DFT results

Q: What does HSE06 ΔSCF on r²SCAN+rVV10 geometries give for an F atom (in F2N; bonded to N; one of 2 alike) of reacted NF3 (split into F2N (on Si) and F (on Si)) on Si(111), with one H on each top Si atom (coverage 0.87 per nm²) (remark: not checked against measurements; other products may be lower; less sure, as electrons probably drifted into a level that the hole pulls down)?
A: The F 1s BE shift (reference: F attached to N in NF3 vapor) is -4.35 eV.

Q: What does PBEsol ΔSCF on r²SCAN+rVV10 geometries give for an F atom (bonded to C; one of 2 alike) of intact adsorbed CF2 on bare CoSi2(111), ending in a Si-Co-Si trilayer (coverage 0.91 per nm²) (remark: not checked against measurements; at best metastable, as a reacted form is lower)?
A: The chemical shift of the fluorine 1s binding energy relative to fluorine bonded to carbon in CF2 vapour, corrected by adding the work function of the adsorbate-free surface is -4.59 eV.

Q: What does PBEsol ΔSCF on r²SCAN+rVV10 geometries give for an F atom (bonded to 2 W of the surface) of reacted SF6 (split into FS (on W) and 5 × F (on W)) on bare W(110) (coverage 0.88 per nm²) (remark: not checked against measurements; other products may be lower)?
A: The chemical shift of the fluorine 1s binding energy relative to fluorine bonded to sulfur in SF6 vapour, corrected by adding the work function of the adsorbate-free surface is -5.32 eV.

Q: What does PBEsol ΔSCF on r²SCAN+rVV10 geometries give for an F atom (bonded to C; one of 5 alike) of intact adsorbed hexafluoroacetylacetone (enol) on clean m-HfO2(-111) (at a coverage of 0.76/nm²) (remark: not checked against measurements; at best metastable, as a reacted form is lower)?
A: The F 1s XPS chemical shift from F in the 1.35 Å F–C bond of gas-phase hexafluoroacetylacetone (Hhfac) is -1.02 eV.

Task: estimate the RPBE ΔSCF on r²SCAN+rVV10 geometries result for an F atom (in C4F6; bonded to C; F-C 1.34 Å; one of 2 alike) of reacted octafluorocyclobutane (split into C4F6 (on Ta) and 2 × F (on Ta)) on distorted form of the adsorbate-free c-TaN(100) surface (at a coverage of 0.65/nm²) (remark: not checked against measurements; the thin slab distorts; the surface is metastable, as it has a lower form; the slab is probably too thin, so it may be 0.4 eV off; other products may be lower).
Answer: chemical shift of the fluorine 1s binding energy relative to fluorine bonded to carbon in C4F8 vapour, corrected by adding the work function of the adsorbate-free surface -2.69 eV

Task: estimate the RPBE ΔSCF on r²SCAN+rVV10 geometries result for an F atom (bonded to Hf; accepting an H bond from O; one of 3 alike) of intact adsorbed HfF4 on fully oxygen-covered TiN(111), with the O adatoms extending the N sublattice and a third of them carrying H (at a coverage of 1.08/nm²) (remark: not checked against measurements; an idealized termination).
Answer: chemical shift of the fluorine 1s binding energy relative to fluorine bonded to hafnium in HfF4 vapour, corrected by adding the work function of the adsorbate-free surface -3.10 eV

Task: estimate the HSE06 ΔSCF on r²SCAN geometries result for a fluorine–germanium defect pair (F_i–Ge_Zr) in m-zirconium oxide (charge -3, atom: F with 3 Zr at 2.20 to 2.65 Å and 6 O at 2.32 to 2.75 Å, part of the defect) (remark: such values missed their lab check, which had only other elements).
Answer: F 1s core-level binding energy shift relative to substitutional F on the O site in charge state +1 -2.60 eV

Q: What does PBEsol ΔSCF on r²SCAN geometries give for a gallium–fluorine defect pair (Ga_Al–F_O) in α-aluminium oxide (charge -1, atom: F with 3 Al at 1.77 to 2.05 Å, 1 O at 2.21 Å and 1 Ga at 2.31 Å, part of the defect) (remark: such values missed their lab check, which had only other elements)?
A: The F 1s core-level binding energy shift relative to substitutional F on the O site in charge state +1 is -1.84 eV.

Q: What does r²SCAN ΔSCF on r²SCAN+rVV10 geometries give for an F atom (bonded to N; one of 3 alike) of intact adsorbed NF3 on bare Ir(111) (coverage 0.98 per nm²) (remark: not checked against measurements; at best metastable, as a reacted form is lower)?
A: The chemical shift of the fluorine 1s binding energy relative to fluorine bonded to nitrogen in NF3 vapour, corrected by adding the work function of the adsorbate-free surface is -3.53 eV, the initial-state contribution to the F 1s core-level shift relative to F bonded to N in gas-phase NF3, with the work function of the adsorbate-free surface added is 0.80 eV and the final-state effect on the F 1s core-electron binding energy shift from F bonded to N in gaseous NF3, with energy scales aligned by adding the adsorbate-free surface's work function is -4.33 eV.

Task: estimate the RPBE ΔSCF on r²SCAN+rVV10 geometries result for an F atom (bonded to 3 Ru of the surface; accepting an H bond from F) of reacted F2 (split into HF (with H from the slab, with no bond to the surface) and F (on Ru)) on H/Ru(0001) (1 ML, fcc hollow) (at a coverage of 0.99/nm²) (remark: not checked against measurements; other products may be lower).
Answer: F 1s core-electron binding energy shift (ΔCEBE) from F-bound F in F2 vapor, vacuum-referenced by adding the adsorbate-free surface's work function -8.68 eV

Task: estimate the r²SCAN ΔSCF on r²SCAN+rVV10 geometries result for an F atom (no bond to the surface; accepting 4 H bonds from N) of reacted XeF2 (split into Xe (with no bond to the surface), F (with no bond to the surface) and F (on Si)) on NH2/NH-terminated β-Si3N4(0001) with 6.0 NH2 nm⁻² and 6.0 NH nm⁻² (at a coverage of 0.67/nm²) (remark: not checked against measurements; other products may be lower).
Answer: F 1s BE shift (reference: F attached to Xe in XeF2 vapor) -5.97 eV, initial-state F 1s chemical shift referenced to Xe-bonded F in the free XeF2 molecule -5.05 eV and electronic relaxation part of the fluorine 1s XPS shift, referenced to F attached to Xe in XeF2 vapour -0.92 eV

Q: What does HSE06 ΔSCF on r²SCAN+rVV10 geometries give for an F atom (bonded to C of the surface) of reacted ClF3 (split into ClF (with no bond to the surface), CH3F (with CH3 from the slab, with no bond to the surface) and F (on Si)) on (101) face of alpha-cristobalite (SiO2) bearing 4.9 silicon-bonded CH3 groups per square nanometer (at a coverage of 0.61/nm²) (remark: not checked against measurements; other products may be lower)?
A: The F 1s binding energy shift relative to the average over inequivalent F atoms bonded to Cl in gas-phase ClF3 is -1.71 eV.

Q: What does PBEsol ΔSCF on r²SCAN+rVV10 geometries give for an F atom (bonded to 2 Al of the surface) of reacted WF6 (split into F5W (on Al and Ni) and F (on Al)) on NiAl(110) (clean surface) (at a coverage of 1.08/nm²) (remark: not checked against measurements; other products may be lower)?
A: The chemical shift of the fluorine 1s binding energy relative to fluorine bonded to tungsten in WF6 vapour, corrected by adding the work function of the adsorbate-free surface is -3.58 eV.

Q: What does r²SCAN ΔSCF on r²SCAN+rVV10 geometries give for an F atom (bonded to Si of the surface; one of 3 alike) of reacted NF3 (split into N (on Ni and Si) and 3 × F (on Si)) on clean NiSi(010) (Pnma setting, b the shortest axis) (at a coverage of 0.89/nm²) (remark: not checked against measurements; the thin slab distorts; the surface is metastable, as it has a lower form; other products may be lower)?
A: The chemical shift of the fluorine 1s binding energy relative to fluorine bonded to nitrogen in NF3 vapour, corrected by adding the work function of the adsorbate-free surface is -5.09 eV, the initial-state contribution to the F 1s core-level shift relative to F bonded to N in gas-phase NF3, with the work function of the adsorbate-free surface added is -2.34 eV and the final-state effect on the F 1s core-electron binding energy shift from F bonded to N in gaseous NF3, with energy scales aligned by adding the adsorbate-free surface's work function is -2.75 eV.

Q: What does PBEsol ΔSCF on r²SCAN+rVV10 geometries give for an F atom (bonded to Mo; F-Mo 1.85 Å) of intact adsorbed MoF6 on bare Rh(111) surface (at a coverage of 1.01/nm²) (remark: not checked against measurements)?
A: The chemical shift of the fluorine 1s binding energy relative to fluorine bonded to molybdenum in MoF6 vapour, corrected by adding the work function of the adsorbate-free surface is -4.32 eV.

Q: What does r²SCAN ΔSCF on r²SCAN+rVV10 geometries give for an F atom (bonded to Si, and to Ru of the surface) of intact adsorbed SiF4 on RuAl(110) (clean surface) (at a coverage of 1.00/nm²) (remark: not checked against measurements; partly dissociated, with a bond stretched by over 18%; at best metastable, as a reacted form is lower)?
A: The chemical shift of the fluorine 1s binding energy relative to fluorine bonded to silicon in SiF4 vapour, corrected by adding the work function of the adsorbate-free surface is -4.45 eV, the initial-state contribution to the F 1s core-level shift relative to F bonded to Si in gas-phase SiF4, with the work function of the adsorbate-free surface added is -0.96 eV and the final-state effect on the F 1s core-electron binding energy shift from F bonded to Si in gaseous SiF4, with energy scales aligned by adding the adsorbate-free surface's work function is -3.49 eV.